Calculated properties

GGA-PBEsol run on molybdenum rhenium sulfide MoReS4, neutral S vacancy defect (next to 2 Mo and 1 Re) in a sheet, periodic cell with 36 atoms finished: density of states within about 0.4 eV of the Fermi energy = 0.326 states/eV per atom
GGA-PBEsol run on titanium iridium oxide TiIrO4 (space group P-421m, tetragonal), Cr substitutional on Ti, 1 in every 4 substituted finished: density of states within about 0.4 eV of the Fermi energy = 0.396 states/eV per atom, spin polarisation in the vicinity of the Fermi level = 9.07 %, total magnetic moment per cell = 1.531 μ_B, maximum local spin moment = 1.983 μ_B